With r2SCAN+SOC, we obtain for Sc₄RuZnGa₂ (101̄0) [R3̄m] (5.3 Å film) a work function Φ of 3.50 eV.
With MS0, we obtain for Cu₄ZrS₄ (001) [I4̄2m] (16.0 Å film) an electron affinity χ of 4.38 eV.
Calculations on Zn substituting for Mg in Mg2Pt9Ag [P4/mmm] (1 in 4) with r²SCAN yield an electronic DOS in a window of about ±0.4 eV centered on the Fermi energy of 0.741 states/eV per atom.
Calculations on a neutral vacant N site (site 3 of 3) in Ti₂W₃C₂N₃ [P3m1] (40-atom cell) with r²SCAN (remark: doubtful) yield a total spin moment ms of the cell of 5.214 μ_B.
Calculations on a neutral vacant Zr site (11-fold site) in Zr₆PdTe₂ [P31m] (27-atom cell, from the pure elements) with r2SCAN+SOC (remark: doubtful: it includes the strain energy of another functional's geometry) yield a formation energy E_f of 1.82 eV.
Calculations on Na2Sb2Se3S [Pm] with CAM-B3LYP yield a calculated bandgap of 3.71 eV.
With LDA (VWN), we obtain for Sc₂InAlC [P4/mmm] an electronic DOS in a window of about ±0.4 eV centered on the Fermi energy of 0.287 states/eV per atom.
With GGA-PBEsol, we obtain for LaScAl₂O₆ (100) [Imm2] (7.9 Å film) (remark: doubtful: the cell's symmetry or starting geometry may have kept it from a lower structure) a calculated direct band gap of 3.047 eV.
Calculations on Sn-site Be in manganese distannide [I4/mcm] (1 in 16) with r²SCAN yield an electronic DOS in a window of about ±0.4 eV centered on the Fermi energy of 0.533 states/eV per atom, a spin polarisation near the Fermi level of -28.25 %, a total spin moment ms of the cell of 27.57 μ_B and a highest spin moment of any atom of 3.736 μ_B.
Calculations on H2CuSeO5 [P-1] with DD-r2SCANH (remark: doubtful) yield a calculated widest gap in the density of states around EF of 4.958 eV.
With HSE, we obtain for Ta₂W (101̄1) [P3̄m1] (9.2 Å film) an electronic DOS in a window of about ±0.2 eV centered on the Fermi energy of 0.716 states/eV per atom.
With GGA-PBEsol, we obtain for Cd₄SnSe₂Te₃ [C2] an electronic DOS in a window of about ±0.4 eV centered on the Fermi energy of 0.192 states/eV per atom.